Cs2CaCl4 (I4/mmm) / HSE06, on the structure from r2SCAN+rVV10, of the electrons alone, at long wavelengths / HSE06 birefringence 0.002 / refractive index n (HSE06) 1.570
Li4Br3Cl (I-42m) / HSE06, on the structure from r2SCAN+rVV10, of the electrons alone, at long wavelengths / HSE06 birefringence 0.000 / refractive index n (HSE06) 1.616
NaSbO₂ (sodium antimonite) (C2/c, monoclinic) / HSE06, on the structure from r2SCAN, of the electrons alone, at long wavelengths / HSE06 birefringence 0.210 / refractive index n (HSE06) 1.977
L-antimony(III) oxyfluoride / HSE06, on the structure from r2SCAN, of the electrons alone, at long wavelengths / HSE06 birefringence 0.307 / refractive index n (HSE06) 1.885
C4 La2 O6 (C2/m, monoclinic) / HSE06, on the structure from r2SCAN, of the electrons alone, at long wavelengths / HSE06 birefringence 0.286 / refractive index n (HSE06) 1.889
Cl5 Cs1 Hg2 (I4/mcm, tetragonal) / HSE06, on the structure from r2SCAN+rVV10, of the electrons alone, at long wavelengths / HSE06 birefringence 0.181 / refractive index n (HSE06) 1.704
PON (I212121) / HSE06, on the structure from r2SCAN, of the electrons alone, at long wavelengths / HSE06 birefringence 0.133 / refractive index n (HSE06) 1.725
B2 Na2 O6 Zr1 (R-3, rhombohedral) / HSE06, on the structure from r2SCAN, of the electrons alone, at long wavelengths / HSE06 birefringence 0.132 / refractive index n (HSE06) 1.705